crystal; space group; method; result
PtLaP; I41md; PET-MAD-S 1.6 (machine-learned potential); "C44 37.03 GPa; Poisson's ratio (Hill) 0.323; polycrystalline P-wave velocity 3.968 km/s; v_t (polycrystal) 2.029 km/s; Debye temperature from elastic constants 244.5 K"
Pt3Mo2Mg; P4/mmm; PBEsol; "C44 128.8 GPa; isotropically averaged Drude plasma energy 5.393 eV; ab-plane unscreened plasma frequency 5.591 eV; ω_p ∥ c 4.973 eV; (ρλ)_avg over directions 10.07 10⁻¹⁶ Ω m²; basal-plane ρλ 9.917 10⁻¹⁶ Ω m²"
Pt2YMg; Fm-3m; LDA; "C44 36.97 GPa; Poisson's ratio (Hill) 0.419; polycrystalline P-wave velocity 3.716 km/s; v_t (polycrystal) 1.390 km/s; Debye temperature from elastic constants 179.7 K"
AlGaInAs3; P3m1; GFN1-xTB (tight binding); "C44 12.43 GPa; Poisson's ratio (Hill) 0.368; Vickers hardness (empirical model) 2.640 GPa; polycrystalline P-wave velocity 4.065 km/s; v_t (polycrystal) 1.858 km/s; Debye temperature from elastic constants 216.6 K"
Pd6ZrSc; P4/mmm; PET-OMat-S (machine-learned potential); "C44 92.84 GPa; Poisson's ratio (Hill) 0.300; polycrystalline P-wave velocity 5.025 km/s; v_t (polycrystal) 2.688 km/s; Debye temperature from elastic constants 353.5 K"
CrB3; R-3m; PET-OMAD-S (machine-learned potential); "C44 231.2 GPa; Poisson's ratio (Hill) 0.241; polycrystalline P-wave velocity 10.25 km/s; v_t (polycrystal) 5.987 km/s; Debye temperature from elastic constants 1000 K"
Ga2Pd; I4/mcm; PET-MAD-S 1.6 (machine-learned potential); "C44 33.42 GPa; Poisson's ratio (Hill) 0.388; polycrystalline P-wave velocity 4.022 km/s; v_t (polycrystal) 1.723 km/s; Debye temperature from elastic constants 229.4 K"
Al4BAs5; R3m; PET-MAD-S 1.6 (machine-learned potential); "C44 41.75 GPa; Poisson's ratio (Hill) 0.247; Vickers hardness (empirical model) 6.905 GPa; polycrystalline P-wave velocity 5.919 km/s; v_t (polycrystal) 3.432 km/s; Debye temperature from elastic constants 410.4 K"
CaGeO2S; P4mm; MACE-MPA-0 (machine-learned potential); "C44 43.75 GPa; Poisson's ratio (Hill) 0.248; polycrystalline P-wave velocity 6.606 km/s; v_t (polycrystal) 3.824 km/s; Debye temperature from elastic constants 508.9 K"
NiAgTe; F-43m; PBEsol; "C44 18.51 GPa; isotropically averaged Drude plasma energy 5.160 eV; (ρλ)_avg over directions 11.14 10⁻¹⁶ Ω m²; Poisson's ratio (Hill) 0.407; polycrystalline P-wave velocity 3.896 km/s; v_t (polycrystal) 1.544 km/s"
chalcopyrite MgSiAs2; I-42d; r²SCAN; "C44 47.84 GPa; Poisson's ratio (Hill) 0.289; polycrystalline P-wave velocity 5.530 km/s; v_t (polycrystal) 3.013 km/s; Debye temperature from elastic constants 350.0 K"
BeNaSb; P-6m2; PET-OMAD-S (machine-learned potential); "C44 8.34 GPa; Poisson's ratio (Hill) 0.233"